crystal; symmetry; system; functional; remark; result
layered hexagonal (held flat) ZnO with Li on 4.17% of the cation sites and Sc on 4.17% of the cation sites; -; stress-free, one quasi-random Zn44Li2Sc2O48 cell; r2SCAN+rVV10; not checked against measurements; energy difference from the wurtzite phase, E − E_wurtzite 79.9 meV per formula unit
inward diffusion of Si at the Rh(111) surface; -; 1.8 Si atoms/nm², from its most stable site on the surface to that 2.15 to 4.3 Å deep; rev-vdW-DF2; "not checked against measurements; the saddle leads to a state with a displaced host atom"; "overall barrier height excluding zero-point energy 3.28 eV; shift in activation energy due to zero-point vibrations 0 eV"
clean h-La2O3(0001) surface; -; Cl atom (bonded to 2 La of the surface) of reacted SiH2Cl2 (split into ClH2Si (on La and O) and Cl (on La)), surface coverage 0.83 nm⁻²; r2SCAN ΔSCF on r2SCAN+rVV10 geometries; "not checked against measurements; other products may be lower"; initial-state component of the Cl 2p3/2 binding energy shift with respect to Cl bound to Si in gaseous SiH2Cl2 -2.30 eV
hexagonal boron nitride; -; Al substituting for B (Al_B), at the measured lattice, charge -1, spin 1/2, about Cs symmetry, nucleus: N with 3 B at 1.43 to 1.49 Å, 1.49 Å from the atom with the most spin, mean of 2 alike; r2SCAN on HSE06 geometries; this charge is never the stable one; "C_Q(¹⁴N) -0.54 MHz; integrated spin magnetization in the atom's Voronoi volume 0.042 electrons"
dimerized Si(100)-(2×1) with one terminal Si-H bond per dimer atom; -; "etch step (*Si)2(*SiH)SnH + H(g) → (*Si)(*SiH)SnH2 + *Si• (H• breaking the Sn-Si back bond, from the Sn side; Sn in place of the reacting Si atom), lateral cell size: 1.18 nm²"; r2SCAN+rVV10; -; equilibrium length of the product's new Sn-H bond 1.74 Å
second reaction intermediate (IM2) in the aqueous-phase Si–O scission of the SiO2 model cluster Si(OH)2F-OSi(OH)3 by HF; -; "1 further explicit water, etchant at 1 mol/L, associative path; at this point: adduct"; ωB97M-V/SMD//B3LYP-D4; -; "Si–O(leaving group) Wiberg bond index 0.68; net atomic charge of the silicon centre from intrinsic atomic orbitals 2.00 e; leaving-oxygen IAO charge -1.03 e"
amorphous InGaO_x (In/Ga = 2/1); -; Ga atom (bonded to 4 O at 1.76 to 1.95 Å), sample 7, generated by quenching, no defect introduced; HSE06 on r2SCAN geometries; "such values missed their lab check; a learned potential made the glass"; quadrupole interaction constant C_Q of the ⁷¹Ga nucleus -28.0 MHz
amorphous In-Ga-Zn oxide (In:Ga:Zn = 1:3:2); -; "In atom (neighbours O at 2.12, 2.13, 2.14, 2.22, 2.26 and 2.27 Å; nearest metal Zn at 2.98 Å; 3.53 Å from the defect) at an O vacancy (charge +2; the missing O was bonded to 2 Ga; nearest metals Ga at 1.6 Å, Ga at 2.7 Å, Zn at 2.8 Å, Ga at 3.1 Å and In at 3.5 Å)"; LAK ΔSCF on r2SCAN geometries; "not checked against measurements; a learned potential made the glass; includes a lasting rearrangement of the glass; without the cell's charged background, about 0.2 eV higher per unit of positive charge"; In 3d BE shift vs. mean In BE of the defect-free film -0.45 eV
diffusive transport of oxygen along the Σ3[1-10](111) symmetric tilt GB in iridium (fcc); -; -; r²SCAN; this method missed its lab check; segregation energy relative to the most stable site in bulk Ir (negative = favourable) -0.19 eV
lone antimony adatom on bare cubic-phase TaN(100) with a distorted structure; -; -; r2SCAN+rVV10; "this method missed its lab check on barriers; the program warned about an electronic state; the slab's magnetism may be an artefact; a soft, vacancy-free slab, unlike the real crystal"; E_d (hopping, second easiest direction) 0.556 eV
LaF3 (0001) surface; -; "ligand transfer F* + Al(CH3)3 → CH3* + AlF(CH3)2, which hands CH3 to a top La atom (originally bonded to 9 F; already with 1 CH3 in place of as many F), in-plane supercell area: 1.33 nm2"; r2SCAN+rVV10; -; "Bader charge of the reacting F atom at the transition state -0.89 e; Bader charge of the reacting Al atom at the transition state 2.42 e; Bader charge of the reacting C atom at the transition state -0.44 e"
the gas-phase protolysis MoBr4 + CH3CH(CH3)OH → Mo(CH3CH(CH3)O)Br3 + HBr; -; -; transition-state theory with Eckart tunneling on r2SCAN-D4//ωB97X-D3(BJ); the same calculation in ωB97M-V missed its lab check on rates; "log10(k_∞/cm³ molecule⁻¹ s⁻¹) at 100 °C -14.5; log10(k_∞/cm³ molecule⁻¹ s⁻¹) at 200 °C -14.5; log10(k_∞/cm³ molecule⁻¹ s⁻¹) at 300 °C -14.5; log10(k_∞/cm³ molecule⁻¹ s⁻¹) at 400 °C -14.5"
HfSiO4; I41/amd; Si on Hf's site next to Y on Hf's site, charge 0, spin 1/2, about Cs symmetry, nucleus: Si with 4 O at 1.59 to 1.65 Å, 3.1 Å from the atom with the most spin; DD-PBE0 on HSE06 geometries; a lower, rearranged state exists; integrated spin magnetization in the atom's Voronoi volume -0.001 electrons
(101) surface of α-cristobalite SiO2 with 4.9 Q³ silanols per nm²; -; "reaction La-O-H* + AlMe3 → La-O-AlMe2* + CH4 (next cycle's ligand exchange; following O-H* + LaCp3 → O-La(C5H5)2* + CpH and then O-La(C5H5)2* + H2O → O-La(C5H5)(OH)* + CpH and then O-La(C5H5)(OH)* + H2O → O-La(OH)2* + CpH; the grafted La is bonded to two O and two OH of the surface), computational cell spanning 1.63 nm^2"; r2SCAN+rVV10; the starting surface has a lower form; "ZPE contribution to E_a (from the adsorbed state) -0.12 eV; ZPE(TS) − ZPE(separated reactants) 0.00 eV; ΔZPE_ads (pre-reaction state) 0.12 eV; reaction zero-point energy change ΔZPE (infinitely separated reactants to infinitely separated products) 0.07 eV"
short-circuited Ru(0001)/wurtzite AlN(0001)/Ru(0001) capacitor; -; 8 cation planes thick, hcp Ru strained to fit the film, abrupt single-domain model, with 1 N added for each outermost cation at its top interface, polarized away from the top interface, planes counted from the interface that the polarization points away from; r2SCAN+rVV10; not checked against measurements; "average cation Bader charge in cation layer 1 2.40 e; average cation Bader charge in cation layer 2 2.40 e; average cation Bader charge in cation layer 3 2.40 e; average cation Bader charge in cation layer 4 2.40 e; average cation Bader charge in cation layer 5 2.40 e; average cation Bader charge in cation layer 6 2.40 e"
an In vacancy near the interface of Al2O3 on As-terminated In0.5Ga0.5As(001); -; 5.4 Å into the In0.5Ga0.5As from interface 2, the lower As-terminated (001) face of In0.5Ga0.5As against Al2O3, at a site bonded to 4 As; r²SCAN; "one site in one model; the same calculation in HSE06 missed its lab check"; "defect effective U parameter centered on charge state -1 0.84 eV; defect effective U parameter centered on charge state -2 -0.24 eV"
film of HfO2 on nitrided-SiO2/Si(001); -; "added F atom (bonded to 1 Si at 1.59 Å; 0.8 Å into the amorphous SiO2 from the Si/SiO2 interface at the channel's upper face) at a Si dangling bond (backed by two Si and one O) with added F (charge 0; 0.2 Å into the amorphous SiO2 from the Si/SiO2 interface at the channel's upper face) in a stack"; r2SCAN ΔSCF on HSE06 geometries; "atoms' shifts narrowly missed their lab check; one small model of the interface"; F 1s BE (vs. Si VBM, calibrated to one measured peak) 685.49 eV
a-In–Ga–Zn–O with cation ratio In:Ga:Zn = 3:1:1; -; "O atom (neighbours Ga at 1.90 Å (which has 4 O), In at 2.15 Å (5 O), In at 2.32 Å (6 O), In at 2.32 Å (6 O); 2.04 Å from the defect) at an O vacancy (charge +2; the missing O was bonded to 2 In and 1 Ga; nearest metals Ga at 1.8 Å, In at 2.0 Å, In at 2.5 Å, In at 3.4 Å and Zn at 3.5 Å), spectral broadening 1 eV, measured ZnO peak used as the energy calibration standard"; r2SCAN with half a core hole; "such values missed their lab check; a learned potential made the glass; includes a lasting rearrangement of the glass"; "onset energy of the oxygen K-edge NEXAFS spectrum at the 0.25 Mb level 531.76 eV; centroid energy of the O K-edge absorption spectrum between 528 and 548 eV 538.48 eV; O K-edge NEXAFS peak position (1st of 3) 534.1 eV; photon energy of O K-edge absorption peak 2 of 3 536.6 eV; oxygen K-edge NEXAFS peak position (3rd peak out of 3) 538.8 eV"
*N2O → *NO + *N on CH2CHCH2*-precovered Mo(110), 2.7 CH2CHCH2* nm⁻²; -; periodic surface cell of 1.12 square nanometres; rev-vdW-DF2; "this method missed its lab check on clean surfaces' barriers; the clean surface's value is doubtful"; transition-state energy relative to that on the clean surface, both referenced to the gas phase -0.24 eV
O vacancy with two H inside, in amorphous InGaZnO (cation ratio In:Ga:Zn = 3:1:2); -; avg. over sites; HSE06 + transition-state theory with r2SCAN prefactors; "a learned potential made the glass; not checked against measurements"; "log10(k/s⁻¹) of the lowest-barrier metal-to-metal H hop at 100 °C, q = 0 3.8; log10(k/s⁻¹) of the lowest-barrier metal-to-metal H hop at 250 °C, q = 0 6.2; log10(k/s⁻¹) of the lowest-barrier metal-to-metal H hop at 400 °C, q = 0 7.5"
freestanding (210)-oriented brookite (Pbca) TiO2 film 4 cation layers thick; -; indexing cell 9.2 Å × 5.4 Å × 5.1 Å, HF uptake of 4 per 73 Å² per side; r2SCAN+rVV10; not checked against measurements; "mean cation Bader charge Q_B in cation layer 1 from the surface, averaged over the upper and lower faces 2.38 e; mean cation Bader charge Q_B in cation layer 2 from the surface, averaged over the upper and lower faces 2.35 e"
amorphous InGaO_x (In/Ga = 1/1); -; In atom (bonded to 6 O at 2.11 to 2.44 Å), sample 7, generated by quenching, no defect introduced; r²SCAN; "such values missed their lab check, which had only other elements; a learned potential made the glass"; "¹¹⁵In nuclear quadrupole coupling constant (C_Q) 212 MHz; EFG asymmetry parameter η 0.76"
NiCl2 adsorbed on Al/Ni-terminated NiAl(110) precovered with 12.8 Al per nm²; -; 0.94 nm² cell; r2SCAN+rVV10//rev-vdW-DF2; "the same calculation in rev-vdW-DF2 missed its lab check on clean surfaces; it may split as it lands"; "adsorption energy ΔE_ads (exothermic negative) -4.34 eV; change in E_ads with respect to the pristine surface (positive = less strongly bound) -1.58 eV"
an O vacancy with 2 N in place of 2 O beside it near the interface of amorphous Al2O3 on monolayer MoS2; -; 1.5 Å into the amorphous Al2O3 from interface 1; r2SCAN+rVV10; "one site in one model; includes a wider rearrangement of the stack; a lower structure may be missing; not checked against measurements"; passivation reaction energy (negative if exothermic) exchanging atoms with N2 molecules and O2 molecules (Fermi level at mid-gap of monolayer MoS2) 9.17 eV